{"compound": "AgCuCl2 (silver copper chloride)", "space_group": "P3m1, no. 156", "method": "AM05", "hole mass (harmonic mean over directions) [m_e]": 1.098}